Q: What does HSE06 on r2SCAN geometries give for Se-substituted AlP (F-43m, 1.56% Se occupancy on the P site, 3.8×10²⁰ cm⁻³) (periodic array of neutral dopants, at the undoped r2SCAN lattice, no spin-orbit coupling) (remark: not checked against measurements)?
A: The Fermi level above the conduction band edge is 0.234 eV.

Task: estimate the RPBE-D3//r2SCAN+rVV10 result for SiMe3(NHSiMe3) adsorbed on GaN(0001), with NH2 on three in four of the top Ga atoms and NH3 on the rest (coverage 0.95 per nm², intact) (remark: not checked against measurements; the slab has an unscreened polarization field).
Answer: adsorption energy (negative if bound) -0.62 eV

Q: What does one-shot HSE06 on r2SCAN+rVV10 orbitals and geometries give for an isolated slab with 6 metal-atom layers built from bulk P21/c ZrO2 in the (001) orientation (2×1 cell, bare, doped with 1 Nb for Zr and 1 N for O per 54 Å² cell, dopants in the outermost cation layer) (remark: the same calculation in r2SCAN+rVV10 missed its lab check)?
A: The segregation energy from the film's middle (negative if favorable) is -0.762 eV per Nb.

Q: What does LAK on r2SCAN geometries give for an In atom (bonded to 6 O; 3.19 Å from the defect) at an O vacancy holding two H (charge +2; as one H on metal and a hydroxyl; the missing O was bonded to 1 In and 2 Ga; nearest metals Ga at 1.9 Å, In at 2.2 Å, Ga at 2.5 Å, Ga at 2.8 Å and Ga at 3.6 Å) in amorphous ternary oxide containing indium and gallium in a mole ratio of 1 to 2 (remark: such values missed their lab check, which had only other elements; a learned potential made the glass)?
A: The quadrupole coupling C_Q of ¹¹⁵In is -250 MHz.

Task: estimate the HSE06 ΔSCF on r2SCAN geometries result for Na on Cu's site next to Zn on Cu's site in Cu2O (space group Pn-3m) (charge -1, atom: Zn with 2 O at 2.05 Å and 4 Cu at 2.44 to 2.62 Å, part of the defect) (remark: such values missed their lab check, which had only other elements).
Answer: core-level Zn 2p binding-energy shift (relative to Zn on Cu's site at charge +1) -2.87 eV

Q: What does DD-RSH-CAM give for a platinum atom occupying a boron lattice site in zinc blende BP?
A: The lowest stable charge is -1 e.

Q: What does PBEsol on HSE06 geometries give for the complex formed by a nitrogen atom occupying an oxygen lattice site and an aluminum vacancy defect in theta-Al2O3 (charge 0, spin 1, on the Al site with 4 O at a mean 1.77 Å and the O site with 3 Al at a mean 1.83 Å, about Cs symmetry, nucleus: Al with 6 O at 1.84 to 2.02 Å, 2.64 Å from the atom with the most spin, mean of 2 alike)?
A: The quadrupole coupling eQVzz/h of ²⁷Al is 3.65 MHz and the net spin on the atom (in its Voronoi cell) is 0.017 electrons.

Q: What does hybrid DFT (HSE06) give for interstitial H near the SiO2/Ge(001) interface (5.6 Å into the amorphous SiO2 from interface 2, bonded to 1 O at charge +1, bonded to 1 Si at charge -1) (remark: one site in one model; its depth differs with its charge; this method missed its lab check)?
A: The effective correlation energy U (charge 0) is -2.10 eV.

Task: estimate the r2SCAN+rVV10//rev-vdW-DF2 result for the reaction Al(C2H5)Cl* → Al(C2H5)* + Cl* on Al/Cu-terminated θ-CuAl2(101) (remark: this method puts whole depositions too far uphill).
Answer: reaction energy (each species adsorbed separately) -0.18 eV

Task: estimate the r2SCAN+rVV10 result for rock salt Al0.67Sc0.33N with As on 2.08% of the anion sites (stress-free, one quasi-random Al32Sc16N47As cell).
Answer: effective coordination number of As 5.7 and mean bond length of As 2.360 Å

Task: estimate the harmonic transition-state theory on RPBE//rev-vdW-DF2 result for the reaction SiH3N(CH3)2* → N(CH3)2* + SiH3* on Si-terminated NbSi2(10-12) precovered with 3.9 N(CH3)2 per nm² (1.53 nm² cell) (remark: the layer rearranges into a higher form than its reference, and a lower one may exist; the barrier may be far too high, as the top wasn't joined to the reactant; a lower path, on which other bonds change too, may exist; no saddle, as the path falls straight to the products; may be too fast, as any rise to the separated fragments isn't counted).
Answer: log10 of the reaction probability per collision from the gas (300 °C, if the layer doesn't block it) -30.0

Task: estimate the PBE0-D3(BJ) on r2SCAN+rVV10 geometries result for the reaction La-O + HBr → La-Br + H-O of one molecule with one La-O bond in amorphous LaAlO3 (at one 2.45 Å bond picked for a low transition state, with the attacked La bonded to 7 O, and the leaving O to 1 Al and 2 La at angles of 96° and 122° to the bond) (remark: the same calculation in r2SCAN+rVV10 missed its lab check on reaction energies; a learned potential made the glass; other bonds change too; the search is unsure in glasses with a metal; the molecule falls apart with no barrier; the attacked bond doesn't fully break; includes a lasting rearrangement of the glass).
Answer: reaction energy (from the free gas and the empty glass, negative if favourable) -1.28 eV

Q: What does r2SCAN+rVV10 give for an N atom (in C12H29N3Ta; bonded to C and Ta) of the adsorbed product of the step N-H* + Ta(NtBu)(NEt2)3 → N-Ta(NtBu)(NEt2)2* + HNEt2 on β-Si3N4(0001) surface with 6.0 NH2 and 6.0 NH groups per nm² (coverage 0.67 per nm²) (remark: the product may have lower forms)?
A: The bond length N-C is 1.45 Å, the bond length N-Ta is 1.80 Å and the height above the adsorbate-free surface's top heavy atom is 2.6 Å.

Task: estimate the PBE0-D3(BJ)//ωB97X-D3(BJ) result for the gas-phase ion-pair formation e⁻ + Mo(NMe2) → Mo⁻ + NMe2⁺ (rearranged) + e⁻ (remark: not checked against measurements).
Answer: thermochemical threshold energy at 0 K 7.65 eV

Q: What does rev-vdW-DF2 give for a vacancy of Sn beside an adatom of H in free-standing monolayer 1T-SnS2 (remark: such values missed their lab check)?
A: The transition level above valence band (-1/-2) is 2.46 eV, the transition level below conduction band (-1/-2) is -0.97 eV and the transition level relative to the vacuum level (-1/-2) is -4.49 eV.

Q: What does optB88-vdW//rev-vdW-DF2 give for the reaction AlH3(N(CH3)3)* → AlH2(N(CH3)3)* + H* on Ir(111) precovered with 1.9 hfac per nm² (1.61 nm² cell, hfac: hexafluoroacetylacetonate) (remark: the same calculation in rev-vdW-DF2 missed its lab check on clean surfaces' barriers)?
A: The energy of the transition state relative to the gas-phase reactant is -4.68 eV.